{"formula": "bare Cu(111) versus α-cristobalite SiO2(101) with 4.9 NH2 per nm²", "case": "initial uptake of tetrakis(ethylmethylamido)hafnium with no inhibitor, precursor supplied at 10 Pa", "xc": "transition-state theory on rev-vdW-DF2//r2SCAN+rVV10 (no better than guessing on published processes)", "remark": "this method missed its lab check on sticking probabilities; first steps on ideal surfaces, not a film's selectivity; the slab has a lower form; this approach missed its lab check on selectivity; uptake on Cu(111) may be too high", "log10 of the uptake rate on Cu(111) over that on aminated cristobalite (150 °C)": 5.6, "log10 of the uptake rate on Cu(111) over that on aminated cristobalite (250 °C)": 5.9, "log10 of the uptake rate on Cu(111) over that on aminated cristobalite (350 °C)": 5.3}
{"formula": "amorphous HfO2 surface bearing 6.7 OH groups per nm²", "case": "reaction O-[C6H12BO2]* + Hf(NMe2)4 → O-Hf(NMe2)3* + [C6H12BO2]NMe2 (Hf(NMe2)4 = tetrakis(dimethylamido)hafnium) at a full inhibitor layer of pinacolborane (bound by HBpin + H* → BC6H12O2* + H2; 3.3 per nm²), less one molecule per cell,, 1.19 nm² supercell, gas pressure 10 Pa", "xc": "transition-state theory on r2SCAN+rVV10", "remark": "not checked against measurements; from a constrained structure, not a true saddle; one patch of a glass that a learned potential made; the true top may be higher; with estimated vibrations", "Arrhenius activation energy referenced to the adsorbed state at 250 °C [eV]": 1.42, "log10 of the prefactor of the reaction from the adsorbed state in s⁻¹ at 250 °C": 7.5, "common logarithm of the forward reaction rate coefficient (per second, from the adsorbed state) at 250 °C": -6.1, "base-10 logarithm of the reverse rate coefficient in s⁻¹ at 250 °C": 8.1, "base-10 logarithm of the reactive sticking coefficient, 250 °C": -17.4}
{"formula": "amorphous Ta2O5 with 4.7 OH per nm², carrying the product of O-H* + RuCpEt(CO)2 → O-Ru(C5H5)(CO)2* + C2H6", "case": "H2 adsorbed, 1.27 nm² cell", "xc": "transition-state theory on HSE06-D3(BJ)//r2SCAN+rVV10", "remark": "not checked against measurements; one patch of a glass that a learned potential made; the slab has a lower form", "lg(k_des/s⁻¹), molecular desorption, T = 150 °C": 12.9, "lg(k_des/s⁻¹), molecular desorption, T = 250 °C": 13.0, "lg(k_des/s⁻¹), molecular desorption, T = 350 °C": 12.9, "lg(k_des/s⁻¹), molecular desorption, T = 450 °C": 12.9}
{"formula": "clean Cu(110)", "case": "reaction MoCl5 → MoCl4* + Cl* at a full inhibitor layer of (dimethylamino)trimethylsilane (bound by SiMe3(NMe2) → SiC5H14N* + ½ H2; 1.9 per nm²), A = 1.08 nm² per cell", "xc": "optB88-vdW//r2SCAN+rVV10", "remark": "not checked against measurements; an unconfirmed saddle; the inhibitors move aside, over an unknown barrier", "transition-state energy referenced to the reactants at infinite separation [eV]": -2.44, "activation barrier relative to the adsorbed state [eV]": 0.32, "increase in TS energy caused by the inhibitor, relative to the uninhibited surface, each at its best site [eV]": 1.20}
{"formula": "amorphous Si3N4 surface with 4.3 NH2 nm⁻² and 4.3 NH nm⁻²", "case": "reaction N-H* + Cu(dmap)2 → N-Cu(dmap)* + Hdmap (Cu(dmap)2 = bis(1-dimethylamino-2-propoxo)copper), 2.33 nm² supercell, gas pressure 10 Pa", "xc": "transition-state theory on rev-vdW-DF2//r2SCAN+rVV10", "remark": "this method missed its lab check on sticking probabilities; its edge-sharing tetrahedra may be unusually reactive; one patch of a glass that a learned potential made; the slab has a lower form", "log10(r_net / s⁻¹) per site at 150 °C, competing reactions neglected": 1.0, "log10(r_net / s⁻¹) per site at 250 °C, competing reactions neglected": 0.6, "log10(r_net / s⁻¹) per site at 350 °C, competing reactions neglected": 0.1, "log10(r_net / s⁻¹) per site at 450 °C, competing reactions neglected": -0.3}
{"formula": "Ru(0001) with O adatoms occupying 25% of the hcp hollow sites in a (2×2) array", "case": "reaction Ru(tmm)(CO)3 → C7H5O3Ru* + H* (by C-H scission, on the surface's metal atoms; Ru(tmm)(CO)3 = tricarbonyl(trimethylenemethane)ruthenium) at a full inhibitor layer of (dimethylamino)trimethylsilane (bound by SiMe3(NMe2) → SiC3H9* + C2H6N*; 1.1 per nm²), A = 1.76 nm² per cell", "xc": "r2SCAN+rVV10", "remark": "the inhibitors move aside, over an unknown barrier", "q_Bader of the reacting Ru atom at the transition state [e]": 0.36, "q_Bader of the reacting C atom at the transition state [e]": -0.31, "q_Bader of the reacting H atom at the transition state [e]": -0.06}
{"formula": "amorphous SiO2 surface bearing 4.1 OH groups per nm²", "case": "reaction O-[C3H9Si]* + Ru(EtCp)(dmpd) → O-Ru(EtCp)* + [C3H9Si]dmpd (Ru(EtCp)(dmpd) = (2,4-dimethylpentadienyl)(ethylcyclopentadienyl)ruthenium) at a full inhibitor layer of (dimethylamino)trimethylsilane (bound by SiMe3(NMe2) + H* → SiC3H9* + C2H7N; 2.8 per nm²), less one molecule per cell,, 1.45 nm² supercell, gas pressure 10 Pa", "xc": "transition-state theory on optB88-vdW//r2SCAN+rVV10", "remark": "not checked against measurements; a higher saddle may lie on the way; from a constrained structure, not a true saddle; one patch of a glass that a learned potential made; the slab has a lower form; with estimated vibrations", "common logarithm of the forward reaction rate coefficient (per second, from the adsorbed state) at 250 °C": -14.3}
{"formula": "clean W(110)", "case": "MoOCl4 adsorbed on a full inhibitor layer of aniline (bound by aniline → C6H6N* + ½ H2; 2.7 per nm²), less one molecule per cell,, A = 1.48 nm² per cell", "xc": "rev-vdW-DF2//r2SCAN+rVV10", "remark": "not checked against measurements; its electronic state is in doubt", "energy of molecular adsorption, with negative values meaning bound [eV]": -5.51}
{"formula": "TiN (100), bare", "case": "tricarbonyl(trimethylenemethane)ruthenium adsorbed on a full inhibitor layer of butylsilane (bound by SiH3(nBu) → SiC4H11* + ½ H2; 5.6 per nm²), less one molecule per cell,, 1.78 nm² supercell, gas pressure 10 Pa", "xc": "transition-state theory on rev-vdW-DF2//r2SCAN+rVV10", "remark": "not checked against measurements; with estimated vibrations", "common logarithm of the fraction of sites occupied by the intact molecule at equilibrium at 250 °C, disregarding reactions": -10.0}
{"formula": "Mo(110), with half a layer of O in threefold hollows (2×1)", "case": "MoO2Cl2 adsorbed on a full inhibitor layer of aniline (bound by aniline → C6H6N* + ½ H2; 3.9 per nm²), less one molecule per cell,, 1.82 nm² cell", "xc": "r2SCAN+rVV10", "remark": "not checked against measurements", "energy of molecular adsorption, with negative values meaning bound [eV]": -2.12}
{"formula": "amorphous InGaZnO4 surface bearing 6.9 OH groups per nm²", "case": "reaction Hf(OtBu)4 → Hf(OtBu)3* + OtBu* (with one of the surface's OH pulled off it and onto the Hf in the product's settled form; Hf(OtBu)4 = tetrakis(tert-butoxo)hafnium), 2.33 nm² supercell, gas pressure 10 Pa", "xc": "transition-state theory on HSE06-D3(BJ)//r2SCAN+rVV10", "remark": "r2SCAN+rVV10 missed its lab check on sticking probabilities; a lower path may exist; includes a rearrangement of the surface; one patch of a glass that a learned potential made; the adsorbed molecule has a nearly broken bond; the slab has a lower form; with estimated vibrations", "common logarithm of the forward reaction rate coefficient (per second, from the adsorbed state) at 250 °C": -3.1}
{"formula": "AlN(0001), with NH2 on three in four of the top Al atoms and NH3 on the rest, carrying the product of N-H* + Ru(acac)2(CO)2 → N-Ru(acac)(CO)2* + Hacac", "case": "reaction Ru(acac)(CO)2* + H2 → RuH(CO)2* + Hacac, A = 1.00 nm² per cell", "xc": "r2SCAN+rVV10", "remark": "the polar slab has an unscreened field; the precursor's own reaction is doubtful", "Ru–H bond length of the newly formed bond in the product [Å]": 1.61}
{"formula": "(0001) surface of wurtzite CoO bearing 5.7 bridging OH groups per square nanometre, representing cobalt native oxide", "case": "MoCl5 adsorbed on a full inhibitor layer of 3-hexyne (bound by hexyne + H* → C6H11*; 2.8 per nm²), A = 1.40 nm² per cell", "xc": "transition-state theory on r2SCAN+rVV10", "remark": "not checked against measurements; the adsorbed precursor is ionized, so this holds only at about one per cell; with estimated vibrations", "Arrhenius Ea for molecular desorption at 400 °C [eV]": 0.99, "log10(A_des / s⁻¹) for molecular desorption at 400 °C": 16.5, "lg(k_des/s⁻¹), molecular desorption, T = 250 °C": 6.9, "lg(k_des/s⁻¹), molecular desorption, T = 400 °C": 9.1, "lg(k_des/s⁻¹), molecular desorption, T = 550 °C": 10.4}